Computed values

| Crystal | Space group | Case | Method | Remark | Result | expt. |
|---|---|---|---|---|---|---|
| molybdenum monophosphide (MoP) | - | (11-20)-oriented film, thickness of about 10 Å, with substitution of the outermost P by C | DFT-PBE | - | D(E) averaged from about 0.2 eV below to about 0.2 eV above E_F 0.666 states/eV per atom | - |
| hafnium titanium germanide (HfTiGe2) | Amm2 | (010) face, slab thickness = 3.8 Å | AM05 | - | D(E) averaged from about 0.2 eV below to about 0.2 eV above E_F 1.083 states/eV per atom | - |
| niobium rhenium silicide (NbReSi4) | C2/m | (100) face, slab thickness = 4.0 Å | DFT-PBE | - | D(E) averaged from about 0.2 eV below to about 0.2 eV above E_F 1.005 states/eV per atom | - |
| vanadium molybdenum nitride (VMoN2) | P-6m2 | (11-20) face, slab thickness = 6.9 Å | DFT-r2SCAN | - | D(E) averaged from about 0.2 eV below to about 0.2 eV above E_F 0.543 states/eV per atom | - |
| alpha-titanous chloride | R-3 | two-dimensional crystal, layer number N = 1 | PBE+D3(BJ) | - | D(E) averaged from about 0.2 eV below to about 0.2 eV above E_F 0.683 states/eV per atom; spin polarisation of the electronic states near the Fermi level 99.99 %; maximum local spin moment 0.740 Bohr magnetons | - |
| delta′-Ti2N | I41/amd | (001) surface, 4.4 Å film | DFT-PBEsol | - | D(E) averaged from about 0.2 eV below to about 0.2 eV above E_F 0.571 states/eV per atom | - |
| CuAuSn | I4/mmm | (100) surface, 8.1 Å film | revPBE | doubtful: the k-mesh, or the interpolation on it, may be too coarse | D(E) averaged from about 0.2 eV below to about 0.2 eV above E_F 0.319 states/eV per atom | - |
| O3-type sodium ferrite | - | - | DFT-PBE | not the ground state | D(E) averaged from about 0.2 eV below to about 0.2 eV above E_F 0.347 states/eV per atom; mean Fermi velocity ⟨v_F⟩ 1.130 10⁵ m/s; spin polarisation of the electronic states near the Fermi level 1.61 %; maximum local spin moment 3.823 Bohr magnetons | NaFeO2 (β, Pna21): ordered moment = 4.2 μB (for Fe, 290 K) |
| titanium monosilicide (TiSi) | - | (100)-oriented film, thickness of about 10 Å, with substitution of the outermost Si by V | DFT-PBE | - | D(E) averaged from about 0.2 eV below to about 0.2 eV above E_F 0.960 states/eV per atom | - |
| fcc copper(111) slab | - | slab thickness = 10.3 Å | DFT-PBE | - | D(E) averaged from about 0.2 eV below to about 0.2 eV above E_F 0.323 states/eV per atom | - |
| zirconium vanadium nitride (ZrV2N3) | P-3m1 | (10-10) face, slab thickness = 5.2 Å | DFT-PBE | - | D(E) averaged from about 0.2 eV below to about 0.2 eV above E_F 0.493 states/eV per atom | - |
| titanium monoaluminide (TiAl) | Pmmm | (110) face, slab thickness = 4.7 Å | DFT-PBEsol | - | D(E) averaged from about 0.2 eV below to about 0.2 eV above E_F 1.333 states/eV per atom | - |
| intermetallic Hf2Au | - | (001)-oriented film, thickness of about 12 Å, with substitution of the outermost Hf by Zr | DFT-r2SCAN | - | D(E) averaged from about 0.2 eV below to about 0.2 eV above E_F 1.084 states/eV per atom | - |
| C11b niobium disilicide(100) slab | - | slab thickness = 4.9 Å | DFT-PBE | doubtful | D(E) averaged from about 0.2 eV below to about 0.2 eV above E_F 0.600 states/eV per atom | - |
| NaCl-type scandium monobismuthide(001) slab | - | slab thickness = 18.0 Å | DFT-PBE | - | D(E) averaged from about 0.2 eV below to about 0.2 eV above E_F 0.195 states/eV per atom | - |
| molybdenum cobalt boride (MoCo2B4) | - | (001)-oriented film, thickness of about 12 Å, with substitution of the outermost Co by Mn | DFT-PBEsol | - | D(E) averaged from about 0.2 eV below to about 0.2 eV above E_F 0.417 states/eV per atom; spin polarisation of the electronic states near the Fermi level 7.61 %; maximum local spin moment 1.072 Bohr magnetons | - |
| zirconium titanium nitride (ZrTi2N3) | I4/mmm | (110) face, slab thickness = 6.6 Å | DFT-PBE | - | D(E) averaged from about 0.2 eV below to about 0.2 eV above E_F 0.405 states/eV per atom | - |
| γ-TiCu | P4/nmm | - | DFT (LDA) | - | D(E) averaged from about 0.2 eV below to about 0.2 eV above E_F 0.578 states/eV per atom; mean Fermi velocity ⟨v_F⟩ 4.133 10⁵ m/s | - |
| Ir2Cu | I4/mcm | (101) surface, 8.8 Å film | RPBE | - | D(E) averaged from about 0.2 eV below to about 0.2 eV above E_F 1.086 states/eV per atom | - |
| platinum nickel silicide (PtNiSi2) | Pmn21 | - | PW91 | - | D(E) averaged from about 0.2 eV below to about 0.2 eV above E_F 0.292 states/eV per atom | - |
| PtPb4 | P4/nbm | - | DFT-r2SCAN | - | D(E) averaged from about 0.2 eV below to about 0.2 eV above E_F 0.517 states/eV per atom | - |
| fluorite-type LuH2 | Fm-3m | (111) surface, 11.6 Å film | revPBE | - | D(E) averaged from about 0.2 eV below to about 0.2 eV above E_F 0.206 states/eV per atom | - |
| intermetallic RuNiAl3(100) slab | I4mm | slab thickness = 10.7 Å | DFT-PBEsol | - | D(E) averaged from about 0.2 eV below to about 0.2 eV above E_F 0.467 states/eV per atom | - |
| Sr2CuO4 | I4/mmm | - | DFT (LDA) | doubtful | D(E) averaged from about 0.2 eV below to about 0.2 eV above E_F 0.434 states/eV per atom | - |
| zirconium trialuminide (ZrAl3) | - | (100)-oriented film, thickness of about 8 Å, with substitution of the outermost Al by Ir | DFT-PBE | - | D(E) averaged from about 0.2 eV below to about 0.2 eV above E_F 0.704 states/eV per atom | - |
| SnGeSb2(11-20) slab | R3m | slab thickness = 9.7 Å | DFT-PBEsol | doubtful | D(E) averaged from about 0.2 eV below to about 0.2 eV above E_F 0.302 states/eV per atom | - |
| rutile vanadium(IV) oxide(100) slab | P42/mnm | slab thickness = 11.4 Å | DFT-PBEsol | doubtful | D(E) averaged from about 0.2 eV below to about 0.2 eV above E_F 0.670 states/eV per atom | - |
| lithium fluoride (Li2F) | P-3m1 | - | DFT-r2SCAN | - | D(E) averaged from about 0.2 eV below to about 0.2 eV above E_F 0.126 states/eV per atom | - |
| bcc indium metal(001) slab | - | slab thickness = 9.3 Å | DFT-PBEsol | doubtful: the k-mesh, or the interpolation on it, may be too coarse | D(E) averaged from about 0.2 eV below to about 0.2 eV above E_F 0.467 states/eV per atom | - |
| TiSe | P63/mmc | - | optB88-vdW | - | D(E) averaged from about 0.2 eV below to about 0.2 eV above E_F 0.582 states/eV per atom | - |
| hafnium titanium nitride (HfTi2N3) | P-3m1 | - | DFT-PBEsol | - | D(E) averaged from about 0.2 eV below to about 0.2 eV above E_F 0.346 states/eV per atom; Hill shear modulus 185.1 GPa; E_Hill 456.5 GPa; C11 516.7 GPa; C12 141.7 GPa; C13 190.6 GPa | - |
| platinum nickel germanide (PtNiGe2) | - | (010)-oriented film, about 11 Å thick, orientation given in the ordered crystal's axes, with aluminum in place of the outermost germanium | DFT-PBEsol | doubtful | D(E) averaged from about 0.2 eV below to about 0.2 eV above E_F 0.405 states/eV per atom | - |